Calculated properties

| Formula | Case | Functional | Remark | Energy of the transition state with respect to a lone neutral passivated site and a free NH3 molecule [eV] |
|---|---|---|---|---|
| three-coordinated Ge defect (2 × Ge, 1 × O neighbors) near the interface of Ge(001) with GeO2 | 0.9 Å into the Ge from interface 1, total charge 0, reaction: Ge-H + NH3 → Ge-NH2 + H2 | r²SCAN | one path at one site in one model; the bonds that change differ from those named; an end point may not be fully relaxed; may include a change elsewhere in the stack; more than one step, with one saddle converged; not checked against measurements | 1.87 |